When the reaction O-H* + O-Ti(OiPr)3* → (O)2Ti(OiPr)2* + iPrOH (later ligand exchange; following O-H* + Ti(OiPr)4 → O-Ti(OiPr)3* + iPrOH; the grafted Ti is bonded to two O of the surface) on hydroxylated monoclinic HfO2(-111) with 2.3×10¹⁴ cm⁻² terminal and 2.3×10¹⁴ cm⁻² bridging OH groups (1.31 nm² surface cell) is calculated with ωB97M-V//r²SCAN+rVV10 (remark: r2SCAN+rVV10 missed its lab check on barriers; a higher saddle may lie on the way; a lower path may exist), the ΔE‡ is 1.55 eV, the reverse barrier from the adsorbed products is 0.02 eV and the overall energy barrier including desorption (largest rise from any state to a later one) is 3.03 eV.
We ran r²SCAN+rVV10 on the etch step (*O)3SiCl + HCl(g) + H2O(g) → (*O)2SiCl2 + *OH + H2O(g) (HCl breaking the Si-O back bond, with H2O as the proton's relay) on α-cristobalite SiO2(101) with 4.9 Cl per nm² (1.63 nm² cell) (remark: this method missed its lab check on barriers) and found that its activation energy from the adsorbed state is 1.54 eV, its barrier height relative to the separated reactants is 0.87 eV and its reverse barrier from the adsorbed products is 0.11 eV.
When the etch step (*Ge)GeH3 + H2O(g) → *GeH + GeH3(OH)(g) (H2O breaking the last Ge-Ge back bond) on Ge(111) surface with each topmost Ge atom bonded to one H atom (1.25 nm² surface cell) is calculated with r²SCAN+rVV10 (remark: this method missed its lab check on barriers), the activation energy from the adsorbed state is 1.58 eV, the barrier height relative to the separated reactants is 1.44 eV, the reverse barrier from the adsorbed products is 1.17 eV and the overall energy barrier (largest increase from any state to a subsequent one, including desorption) is 1.58 eV.
We ran r²SCAN+rVV10 on the reaction Ga(CH3)3(g) → Ga(CH3)2* + CH3* (dissociative adsorption) at two atoms of one trimer (bare As and bare As) on clean InAs(111)B-2×2 (1.92 nm² cell) (remark: this method missed its lab check on barriers) and found that its activation energy from the adsorbed state is 1.52 eV, its transition state energy with respect to the isolated reactants is 0.89 eV and its effective energy barrier (largest climb from any state to any later state on the path) is 1.52 eV.
We ran r²SCAN+rVV10 on the etch step (*Si)(*SiH)2Si• + F2(g) → (*Si)(*SiH)2SiF + F(g) (the dangling bond taking F from F2) on Si(110) surface with each topmost Si atom bonded to one H atom (1.25 nm² surface cell) (remark: this method missed its lab check on barriers; no saddle was found; semilocal DFT tends to lower or remove radicals' barriers) and found that its activation barrier with respect to the path's initial configuration is 0.00 eV.
When the etch step (*N)SiF3 + HF(g) + NH3(g) → *NH + NH3(g) + SiF4(g) (HF breaking the last Si-N back bond, with NH3 as the proton's relay; once the site has reacted with 2 HF; the site also has a dative bond to *NH2) on NH2/NH-terminated β-Si3N4(10-10) (4.5 NH2/nm², 4.5 NH/nm²) (1.32 nm² surface cell) is calculated with RPBE//r²SCAN+rVV10 (remark: r2SCAN+rVV10 missed its lab check on barriers), the activation energy from the adsorbed state is 1.00 eV, the barrier height relative to the separated reactants is 0.24 eV, the reverse barrier from the adsorbed products is 1.68 eV and the overall energy barrier (largest increase from any state to a subsequent one, including desorption) is 1.00 eV.
We ran rev-vdW-DF2//r²SCAN+rVV10 on the ligand transfer F* + Si(CH3)3(NMe2) → NMe2* + SiF(CH3)3, which hands NMe2 to the added Zr atom (originally bonded to 6 F) on β-ZrF4(100) with one added ZrF4 unit (1.54 nm² cell) (remark: r2SCAN+rVV10 missed its lab check on barriers; a lower path may exist) and found that its activation energy from the adsorbed state is 1.11 eV, its TS energy relative to separated reactants is -0.09 eV, its reverse barrier from the adsorbed products is 0.88 eV and its overall barrier including desorption (largest rise from any state to a later one) is 1.11 eV.
When the etch step (*Si)Ge(OH)3 + H2O(g) + H2O(g) → *SiH + Ge(OH)4(g) + H2O(g) (H2O breaking the last Ge-Si back bond, with a second H2O as the proton's relay; once the site has reacted with 2 H2O) on Si0.5Ge0.5(100)-(2×1), with one H on each dimer atom (at the Ge that starts bonded to O at 1.78, O at 1.79, O at 1.80 and Si at 2.39 Å, whose 2.39 Å bond breaks, 1.22 nm² cell) is calculated with HSE06-D3(BJ)//r²SCAN+rVV10 with a ωB97M-V cluster correction (remark: r2SCAN+rVV10 missed its lab check on barriers; a lower path may exist; one random arrangement of the alloy), the activation energy from the adsorbed state is 2.08 eV, the barrier height relative to the separated reactants is 1.08 eV and the overall energy barrier (largest increase from any state to a subsequent one, including desorption) is 2.08 eV.
When the reaction O-H* + Si(NMe2)4 → O-Si(NMe2)3* + HNMe2 (first ligand exchange) on hydroxylated α-Al2O3(0001), with 15.3 bridging OH per nm² (1.37 nm² supercell) is calculated with RPBE//r²SCAN+rVV10 (remark: r2SCAN+rVV10 missed its lab check on barriers), the activation energy from the adsorbed state is 3.71 eV, the ETS relative to the separated reactants is 4.35 eV, the reverse barrier from the adsorbed products is 3.00 eV and the overall energy barrier including desorption (largest rise from any state to a subsequent one) is 4.35 eV.
We ran RPBE//r²SCAN+rVV10 on the reaction Ga(C2H5)2* → GaC2H5* + H* + C2H4(g) (β-hydride elimination; the group's β H atom goes to a surface Ga atom that is three or more bonds from its site) at two bonded surface atoms (Ga-H and Sb-Ga(C2H5)2) on otherwise clean (110)-oriented GaSb surface (1.58 nm² surface cell) (remark: not checked against measurements) and found that its ΔE‡ is 1.43 eV, its reverse barrier from the adsorbed products is 0.60 eV and its overall energy barrier including desorption (largest rise from any state to a later one) is 1.43 eV.
When the ligand transfer F* + Hacac → acac* + HF, which hands acac to a top Ga atom (originally bonded to 3 N and 3 F) on (0001) surface of GaN with an F : top-Ga ratio of 3 : 4 (1.40 nm² surface cell) is calculated with ωB97M-V//r²SCAN+rVV10 (remark: r2SCAN+rVV10 missed its lab check on barriers; a higher saddle may lie on the way; other bonds change too; the barrier may be largely the molecule's release from another site; the polar slab has an unscreened field), the activation energy from the adsorbed state is 0.39 eV, the TS energy relative to separated reactants is -2.61 eV and the reverse barrier from the adsorbed products is 0.38 eV.
When the reaction Si-O + HBr → Si-Br + H-O of one molecule with one Si-O bond in amorphous SiOCN (hydrogen content 11 at.%, cell composition Si40O40N18C10H14) (for the bond with the lowest-lying transition state identified) is calculated with PBE0-D3(BJ) on r²SCAN+rVV10 geometries (remark: barely checked against measurements; the glass is a bond-switching model; probably about 0.2 eV too low, to judge by coupled cluster on molecules), the E_act with respect to the molecule's most favorable state next to the bond is 0.93 eV.
We ran RPBE//r²SCAN+rVV10 on the reaction O-ZrCl3* + H2O → O-ZrCl2(OH)* + HCl (co-reactant's ligand exchange; following O-H* + ZrCl4 → O-ZrCl3* + HCl; the grafted Zr is bonded to one O and two OH of the surface) on hexagonal La2O3(0001) hydroxylated to 10.0 OH/nm² (1.20 nm² surface cell) (remark: r2SCAN+rVV10 missed its lab check on barriers; the barrier may be largely the molecule's release from another site) and found that its activation energy from the adsorbed state is 0.98 eV, its transition state energy with respect to the isolated reactants is 0.58 eV, its reverse barrier from an intermediate is 0.21 eV and its overall energy barrier including desorption (largest rise from any state to a later one) is 0.98 eV.